Computed values

Crystal, Functional, Remark, Result
cubic MgSc2S4(110)/tetragonal CdZnTe2(100) [zincblende (110)] interface, r²SCAN+rVV10, -, work per unit area to separate the interface into two free surfaces 0.508 J/m²; shortest interatomic distance across the interface 2.30 Å; interfacial dipole -0.504 eV
tetragonal CdAs2(100) on cubic SnTe(111), r²SCAN+rVV10 with HSE06 band edges, -, valence band step from SnTe to CdAs2 -1.00 eV; conduction band step from SnTe to CdAs2 -0.348 eV
orthorhombic GdScO3(001) on tetragonal CuInSe2(110), r²SCAN+rVV10 with HSE06 band edges, 4f levels left out, valence band step from CuInSe2 to GdScO3 -1.91 eV; conduction band step from CuInSe2 to GdScO3 3.63 eV
cubic SrS(100) on rhombohedral Bi2Se3(0001), r²SCAN+rVV10 with HSE06 band edges, -, valence band step from Bi2Se3 to SrS 0.366 eV; conduction band step from Bi2Se3 to SrS 3.56 eV